DFT results

Within r²SCAN+rVV10, wurtzite-structure GaN with 33.3% of its cation sites occupied by Y ((0001) film, +3% epitaxial strain, one Ga32Y16N48 SQS supercell, single-domain state) (remark: not checked against measurements) is found to have a piezoelectric stress coefficient e33 of 2.22 C/m2, a piezoelectric stress coefficient e31 of -0.46 C/m2, a piezoelectric stress coefficient e15 of -0.17 C/m2 and a clamped-film piezoelectric coefficient e31,f of -1.61 C/m2.

Within r²SCAN+rVV10, wurtzite AlN with B on 8.33% of the cation sites ((0001) film at 0% biaxial strain, one quasi-random Al44B4N48 cell, single domain) (remark: not checked against measurements) is found to have a piezoelectric stress coefficient e33 of 1.39 C/m2, a piezoelectric stress coefficient e31 of -0.54 C/m2, a piezoelectric stress coefficient e15 of -0.24 C/m2 and a clamped-film piezoelectric coefficient e31,f of -0.93 C/m2.

Within PBEsol, wurtzite AlN with 12.5% Li and 25% Hf on the cation sublattice (zero pressure, one Al30Hf12Li6N48 SQS, single-domain state) (remark: not checked against measurements) is found to have a piezoelectric stress coefficient e33 of 3.52 C/m2, a piezoelectric stress coefficient e31 of -0.80 C/m2, a piezoelectric stress coefficient e15 of -0.19 C/m2 and a clamped-film piezoelectric coefficient e31,f of -3.91 C/m2.

polar orthorhombic (Pca21) Hf0.5Zr0.5O2 ((001) film at +1% biaxial strain, one quasi-random Hf16Zr16O64 cell, single domain, axis 1 the long one and 3 along the polarization as counted from fluorite) was studied in r²SCAN+rVV10 (remark: not checked against measurements), where its piezoelectric stress coefficient e33 equals -1.83 C/m2, its piezoelectric stress coefficient e31 equals -2.16 C/m2, its piezoelectric stress coefficient e32 equals -1.75 C/m2, its piezoelectric stress coefficient e15 equals -0.38 C/m2 and its piezoelectric stress coefficient e24 equals 0.61 C/m2.

Within r²SCAN+rVV10, polar orthorhombic (Pca21) Hf0.5Zr0.5O2 with Lu on 6.25% of the cation sites and Ta on 6.25% of the cation sites (unstressed, one Hf14Zr14Lu2Ta2O64 special quasi-random structure, single-domain, long axis labelled 1, positive 3 along the polarization relative to the fluorite parent phase) (remark: not checked against measurements) is found to have a piezoelectric stress coefficient e33 of -1.50 C/m2, a piezoelectric stress coefficient e31 of -1.67 C/m2, a piezoelectric stress coefficient e32 of -1.61 C/m2, a piezoelectric stress coefficient e15 of -0.24 C/m2 and a piezoelectric stress coefficient e24 of 0.70 C/m2.

wurtzite-structure Al0.83Sc0.17N with 16.7% of its cation sites occupied by La (zero pressure, one Al32Sc8La8N48 SQS, single-domain state) was studied in HSE06 (remark: not checked against measurements), where its piezoelectric stress coefficient e33 equals 1.88 C/m2, its piezoelectric stress coefficient e31 equals -0.58 C/m2, its piezoelectric stress coefficient e15 equals -0.51 C/m2 and its clamped-film piezoelectric coefficient e31,f equals -1.47 C/m2.

Within PBEsol, wurtzite-structure ZnO with 66.7% of its cation sites occupied by Mg (zero pressure, one Mg32Zn16O48 SQS, single-domain state) (remark: not checked against measurements) is found to have a piezoelectric stress coefficient e33 of 1.61 C/m2, a piezoelectric stress coefficient e31 of -0.66 C/m2, a piezoelectric stress coefficient e15 of -0.43 C/m2 and a clamped-film piezoelectric coefficient e31,f of -1.66 C/m2.

Within r²SCAN+rVV10, wurtzite AlN with 16.7% Mg and 16.7% Ti on the cation sublattice ((0001) film, +1% epitaxial strain, one Al32Mg8Ti8N48 SQS supercell, single-domain state) (remark: not checked against measurements) is found to have a piezoelectric stress coefficient e33 of 2.23 C/m2, a piezoelectric stress coefficient e31 of -0.55 C/m2, a piezoelectric stress coefficient e15 of -0.16 C/m2 and a clamped-film piezoelectric coefficient e31,f of -1.73 C/m2.

wurtzite-structure GaN with 8.33% of its cation sites occupied by Lu (zero pressure, one Ga44Lu4N48 SQS, single-domain state) was studied in r²SCAN (remark: not checked against measurements), where its piezoelectric stress coefficient e33 equals 0.97 C/m2, its piezoelectric stress coefficient e31 equals -0.45 C/m2, its piezoelectric stress coefficient e15 equals -0.27 C/m2 and its clamped-film piezoelectric coefficient e31,f equals -0.75 C/m2.

wurtzite AlN with 8.33% Mg and 8.33% Ti on the cation sublattice (zero pressure, one Al40Mg4Ti4N48 SQS, single-domain state) was studied in r²SCAN (remark: not checked against measurements), where its piezoelectric stress coefficient e33 equals 1.77 C/m2, its piezoelectric stress coefficient e31 equals -0.57 C/m2, its piezoelectric stress coefficient e15 equals -0.25 C/m2 and its clamped-film piezoelectric coefficient e31,f equals -1.22 C/m2.

wurtzite-structure Al0.67Sc0.33N with 8.33% of its cation sites occupied by La ((0001) film, +2% epitaxial strain, one Al28Sc16La4N48 SQS supercell, single-domain state) was studied in r²SCAN (remark: not checked against measurements), where its piezoelectric stress coefficient e33 equals 2.86 C/m2, its piezoelectric stress coefficient e31 equals -0.58 C/m2, its piezoelectric stress coefficient e15 equals -0.27 C/m2 and its clamped-film piezoelectric coefficient e31,f equals -2.47 C/m2.

the polar Pca2₁ phase of HfO2 with 3.12 cat.% Sr and compensating vacancies on 1.56% of O sites (film orientation (111), biaxial strain -1%, alloy model: one Hf31SrO63 SQS, domain state: single, tensor axes: 1 = long axis, 3 = P direction from the fluorite reference) was studied in LDA (remark: not checked against measurements), where its piezoelectric stress coefficient e33 equals -1.69 C/m2, its piezoelectric stress coefficient e31 equals -1.06 C/m2, its piezoelectric stress coefficient e32 equals -1.52 C/m2, its piezoelectric stress coefficient e15 equals -0.11 C/m2 and its piezoelectric stress coefficient e24 equals 0.64 C/m2.

Within PBEsol, polar orthorhombic (Pca21) ZrO2 with S on 3.12% of the anion sites (stress-free, Zr32O62S2 cell, single domain, axis 1 the long one and 3 along the polarization as counted from fluorite) (remark: not checked against measurements) is found to have a piezoelectric stress coefficient e33 of -1.60 C/m2, a piezoelectric stress coefficient e31 of -1.35 C/m2, a piezoelectric stress coefficient e32 of -1.79 C/m2, a piezoelectric stress coefficient e15 of -0.23 C/m2 and a piezoelectric stress coefficient e24 of 0.75 C/m2.

Within LDA, the polar Pca2₁ phase of HfO2 with 6.25 cat.% Y and compensating vacancies on 1.56% of O sites (film orientation (111), biaxial strain -2%, alloy model: one Hf30Y2O63 SQS, domain state: single, tensor axes: 1 = long axis, 3 = P direction from the fluorite reference) (remark: not checked against measurements) is found to have a piezoelectric stress coefficient e33 of -1.78 C/m2, a piezoelectric stress coefficient e31 of -0.72 C/m2, a piezoelectric stress coefficient e32 of -1.42 C/m2, a piezoelectric stress coefficient e15 of -0.03 C/m2 and a piezoelectric stress coefficient e24 of 0.76 C/m2.

Within r²SCAN+rVV10, wurtzite AlN with Mg on 16.7% of the cation sites and Ta on 8.33% of the cation sites ((0001) film at 0% biaxial strain, one quasi-random Al36Mg8Ta4N48 cell, single domain) (remark: not checked against measurements) is found to have a piezoelectric stress coefficient e33 of 1.81 C/m2, a piezoelectric stress coefficient e31 of -0.57 C/m2, a piezoelectric stress coefficient e15 of -0.28 C/m2 and a clamped-film piezoelectric coefficient e31,f of -1.29 C/m2.

polar orthorhombic (Pca21) ZrO2 with Be on 3.12% of the cation sites and compensating vacancies on 1.56% of the O sites ((111) film at 0% biaxial strain, one quasi-random Zr31BeO63 cell, single domain, axis 1 the long one and 3 along the polarization as counted from fluorite) was studied in LDA (remark: not checked against measurements; functionals disagree widely), where its piezoelectric stress coefficient e33 equals -3.58 C/m2.

V,N-codoped polar orthorhombic HfO2 (Pca2₁) with V on 6.25% of cation sites and N on 3.12% of anion sites (unstressed, one Hf30V2O62N2 special quasi-random structure, single-domain, long axis labelled 1, positive 3 along the polarization relative to the fluorite parent phase) was studied in HSE06 (remark: not checked against measurements), where its piezoelectric stress coefficient e33 equals -1.43 C/m2, its piezoelectric stress coefficient e31 equals -2.79 C/m2, its piezoelectric stress coefficient e32 equals -1.66 C/m2, its piezoelectric stress coefficient e15 equals -0.56 C/m2 and its piezoelectric stress coefficient e24 equals 0.51 C/m2.

wurtzite ZnO with Mg on 50% of the cation sites, with the dopants filling whole columns along c (stress-free, Zn24Mg24O48 cell, single domain) was studied in PBEsol (remark: not checked against measurements), where its piezoelectric stress coefficient e33 equals 1.45 C/m2, its piezoelectric stress coefficient e31 equals -0.63 C/m2, its piezoelectric stress coefficient e15 equals -0.46 C/m2 and its clamped-film piezoelectric coefficient e31,f equals -1.44 C/m2.

the polar Pca2₁ phase of ZrO2 with 6.25 cat.% Ce (film orientation (111), biaxial strain +3%, alloy model: one Zr30Ce2O64 SQS, domain state: single, tensor axes: 1 = long axis, 3 = P direction from the fluorite reference) was studied in r²SCAN+rVV10 (remark: not checked against measurements), where its piezoelectric stress coefficient e33 equals -2.26 C/m2, its piezoelectric stress coefficient e31 equals -3.65 C/m2, its piezoelectric stress coefficient e32 equals -3.01 C/m2, its piezoelectric stress coefficient e15 equals -0.36 C/m2 and its piezoelectric stress coefficient e24 equals 0.93 C/m2.

the polar Pca2₁ phase of Hf0.5Zr0.5O2 with 6.25 cat.% Al and compensating vacancies on 1.56% of O sites (film orientation (111), biaxial strain -2%, alloy model: one Hf15Zr15Al2O63 SQS, domain state: single, tensor axes: 1 = long axis, 3 = P direction from the fluorite reference) was studied in r²SCAN+rVV10 (remark: not checked against measurements; the polar phase is strongly distorted), where its piezoelectric stress coefficient e33 equals -1.10 C/m2, its piezoelectric stress coefficient e31 equals 0.43 C/m2, its piezoelectric stress coefficient e32 equals -1.76 C/m2, its piezoelectric stress coefficient e15 equals 0.11 C/m2 and its piezoelectric stress coefficient e24 equals 2.79 C/m2.

Within PBEsol, the polar Pca2₁ phase of Hf0.5Zr0.5O2 with 18.8 cat.% Cr and compensating vacancies on 4.69% of O sites (unstressed, one Hf13Zr13Cr6O61 special quasi-random structure, single-domain, long axis labelled 1, positive 3 along the polarization relative to the fluorite parent phase) (remark: not checked against measurements) is found to have a piezoelectric stress coefficient e33 of -1.68 C/m2, a piezoelectric stress coefficient e31 of -0.76 C/m2, a piezoelectric stress coefficient e32 of -0.89 C/m2, a piezoelectric stress coefficient e15 of -0.18 C/m2 and a piezoelectric stress coefficient e24 of 0.48 C/m2.

Within r²SCAN, wurtzite-structure GaN with 16.7% of its cation sites occupied by Y ((0001) film, -1% epitaxial strain, one Ga40Y8N48 SQS supercell, single-domain state) (remark: not checked against measurements) is found to have a piezoelectric stress coefficient e33 of 1.07 C/m2, a piezoelectric stress coefficient e31 of -0.62 C/m2, a piezoelectric stress coefficient e15 of -0.40 C/m2 and a clamped-film piezoelectric coefficient e31,f of -1.03 C/m2.

wurtzite AlN with 8.33% Ga and 8.33% Lu on the cation sublattice (zero pressure, one Al40Ga4Lu4N48 SQS, single-domain state) was studied in r²SCAN+rVV10 (remark: not checked against measurements), where its piezoelectric stress coefficient e33 equals 1.55 C/m2, its piezoelectric stress coefficient e31 equals -0.59 C/m2, its piezoelectric stress coefficient e15 equals -0.33 C/m2 and its clamped-film piezoelectric coefficient e31,f equals -1.11 C/m2.

Within LDA, Pca2_1 HfO2:Ta with 12.5% Ta and 3.12% charge-compensating vacancies, both on the cation sublattice (unstressed, one Hf27Ta4O64 special quasi-random structure, single-domain, long axis labelled 1, positive 3 along the polarization relative to the fluorite parent phase) (remark: not checked against measurements) is found to have a piezoelectric stress coefficient e33 of -1.66 C/m2, a piezoelectric stress coefficient e31 of -1.49 C/m2, a piezoelectric stress coefficient e32 of -1.66 C/m2, a piezoelectric stress coefficient e15 of -0.11 C/m2 and a piezoelectric stress coefficient e24 of 0.57 C/m2.

Within r²SCAN, the polar Pca2₁ phase of Hf0.5Zr0.5O2 with 6.25 cat.% Ti (film orientation (111), biaxial strain 0%, alloy model: one Hf15Zr15Ti2O64 SQS, domain state: single, tensor axes: 1 = long axis, 3 = P direction from the fluorite reference) (remark: not checked against measurements) is found to have a piezoelectric stress coefficient e33 of -1.87 C/m2, a piezoelectric stress coefficient e31 of -3.09 C/m2, a piezoelectric stress coefficient e32 of -2.25 C/m2, a piezoelectric stress coefficient e15 of -0.56 C/m2 and a piezoelectric stress coefficient e24 of 0.60 C/m2.

Within HSE06, wurtzite AlN with Sc on 25% of the cation sites, with the dopants confined to every second basal plane (stress-free, Al36Sc12N48 cell, single domain) is found to have a piezoelectric stress coefficient e33 of 1.89 C/m2, a piezoelectric stress coefficient e31 of -0.62 C/m2, a piezoelectric stress coefficient e15 of -0.30 C/m2 and a clamped-film piezoelectric coefficient e31,f of -1.51 C/m2.

Within LDA, wurtzite GaN with As on 8.33% of the anion sites (stress-free, Ga48N44As4 cell, single domain) (remark: not checked against measurements) is found to have a piezoelectric stress coefficient e33 of 0.80 C/m2, a piezoelectric stress coefficient e31 of -0.37 C/m2, a piezoelectric stress coefficient e15 of -0.26 C/m2 and a clamped-film piezoelectric coefficient e31,f of -0.56 C/m2.

Within r²SCAN+rVV10, wurtzite-structure GaN with 25% of its cation sites occupied by B (zero pressure, one Ga36B12N48 SQS, single-domain state) (remark: not checked against measurements) is found to have a piezoelectric stress coefficient e33 of -0.01 C/m2, a piezoelectric stress coefficient e31 of -0.38 C/m2, a piezoelectric stress coefficient e15 of -0.18 C/m2 and a clamped-film piezoelectric coefficient e31,f of -0.37 C/m2.

Within r²SCAN, the polar Pca2₁ phase of Hf0.5Zr0.5O2 with 18.8 cat.% In and compensating vacancies on 4.69% of O sites (unstressed, one Hf13Zr13In6O61 special quasi-random structure, single-domain, long axis labelled 1, positive 3 along the polarization relative to the fluorite parent phase) (remark: not checked against measurements; the polar phase is strongly distorted; a more distorted form of the stress-free polar phase is lower) is found to have a piezoelectric stress coefficient e33 of -0.47 C/m2, a piezoelectric stress coefficient e31 of -0.56 C/m2, a piezoelectric stress coefficient e32 of -0.88 C/m2, a piezoelectric stress coefficient e15 of -0.04 C/m2 and a piezoelectric stress coefficient e24 of 0.49 C/m2.

wurtzite Al0.67Sc0.33N with 2.08% Ca and 2.08% Ti on the cation sublattice (zero pressure, one Al30Sc16TiCaN48 SQS, single-domain state) was studied in r²SCAN (remark: not checked against measurements), where its piezoelectric stress coefficient e33 equals 2.51 C/m2, its piezoelectric stress coefficient e31 equals -0.66 C/m2, its piezoelectric stress coefficient e15 equals -0.23 C/m2 and its clamped-film piezoelectric coefficient e31,f equals -2.29 C/m2.

the polar Pca2₁ phase of ZrO2 with 3.12 cat.% Sr and compensating vacancies on 1.56% of O sites (film orientation (111), biaxial strain -1%, alloy model: one Zr31SrO63 SQS, domain state: single, tensor axes: 1 = long axis, 3 = P direction from the fluorite reference) was studied in PBEsol (remark: not checked against measurements), where its piezoelectric stress coefficient e33 equals -1.75 C/m2, its piezoelectric stress coefficient e31 equals -1.22 C/m2, its piezoelectric stress coefficient e32 equals -1.94 C/m2, its piezoelectric stress coefficient e15 equals -0.20 C/m2 and its piezoelectric stress coefficient e24 equals 0.70 C/m2.

Within r²SCAN+rVV10, polar orthorhombic (Pca21) ZrO2 with Y on 6.25% of the cation sites, compensating vacancies on 1.56% of the O sites and uncompensated vacancies on 1.56% of the O sites (stress-free, one quasi-random Zr30Y2O62 cell, single domain, axis 1 the long one and 3 along the polarization as counted from fluorite) (remark: not checked against measurements) is found to have a piezoelectric stress coefficient e33 of -1.61 C/m2, a piezoelectric stress coefficient e31 of -0.91 C/m2, a piezoelectric stress coefficient e32 of -1.61 C/m2, a piezoelectric stress coefficient e15 of -0.10 C/m2 and a piezoelectric stress coefficient e24 of 0.76 C/m2.